GGA-PBEsol run on rhombohedral Ir₃MnSi₄ in R3 finished: average DOS within approximately ±0.4 eV of the Fermi level = 0.467 states/eV per atom, spin polarization near E_F = -39.55 %, maximum site-projected spin moment = 1.577 Bohr magnetons
r2SCAN meta-GGA run on cubic ordered Ba₀.₅Sr₀.₅ in Pm3̄m finished: average DOS within approximately ±0.4 eV of the Fermi level = 1.467 states/eV per atom
GGA-PBEsol run on rock-salt VC, neutral point defect v_V, supercell size: 32 atoms finished: average DOS within approximately ±0.4 eV of the Fermi level = 0.489 states/eV per atom
r2SCAN meta-GGA run on SnHfS₂Se₂, sheet finished: average DOS within approximately ±0.4 eV of the Fermi level = 0.114 states/eV per atom
r2SCAN meta-GGA run on OsRu3B8 in Amm2 finished: average DOS within approximately ±0.4 eV of the Fermi level = 0.204 states/eV per atom
GGA-PBE run on trigonal Al₂NbTi₃C₂ in P3m1, point defect N_C (next to 3 Nb and 3 Ti), on 1 of 8 sublattice sites finished: average DOS within approximately ±0.4 eV of the Fermi level = 0.375 states/eV per atom
PBE+D3(BJ) run on MoReS3Te in P3m1, Cl substituting for S (site 3 of 3), 8.33% Cl finished: average DOS within approximately ±0.4 eV of the Fermi level = 0.447 states/eV per atom
r2SCAN meta-GGA run on hexagonal MoAs in P6₃/mmc, neutral point defect V_Mo (site 2 of 2), supercell size: 32 atoms finished: average DOS within approximately ±0.4 eV of the Fermi level = 0.460 states/eV per atom
GGA-PBEsol run on rock-salt HfN in Fm3̄m (remark: doubtful) finished: average DOS within approximately ±0.4 eV of the Fermi level = 0.282 states/eV per atom
r2SCAN meta-GGA run on orthorhombic Al₃MgB₈ in Pmmm, neutral point defect V_Al (site 1 of 2), supercell size: 48 atoms finished: average DOS within approximately ±0.4 eV of the Fermi level = 0.099 states/eV per atom
GGA-PBE run on RhCuAl4 in I422, neutral Cu vacancy, 24-atom cell finished: average DOS within approximately ±0.4 eV of the Fermi level = 0.441 states/eV per atom
DFT-LDA run on rhombohedral Al₁₀CoMo in R3̄, point defect Ga_Co, on 1 of 4 sublattice sites finished: average DOS within approximately ±0.4 eV of the Fermi level = 0.467 states/eV per atom
GGA-PBE run on tetragonal ScGaInSb₃ in I4mm, point defect Hg_In, on 1 of 5 sublattice sites finished: average DOS within approximately ±0.4 eV of the Fermi level = 0.480 states/eV per atom
GGA-PBE run on tetragonal ReWO₆ in P4/mmm, point defect N_O (next to 2 Re), on 1 of 24 sublattice sites (remark: doubtful) finished: average DOS within approximately ±0.4 eV of the Fermi level = 0.144 states/eV per atom
DFT-LDA run on L21 Co₂MnSi finished: average DOS within approximately ±0.4 eV of the Fermi level = 0.526 states/eV per atom, spin polarization near E_F = 21.68 %, maximum site-projected spin moment = 2.841 Bohr magnetons; vs measured: ordered moment = 3.57 μB (Heusler, for Mn)
AM05 run on monoclinic MoW₂V₂C₃N₂ in Cm finished: average DOS within approximately ±0.4 eV of the Fermi level = 0.202 states/eV per atom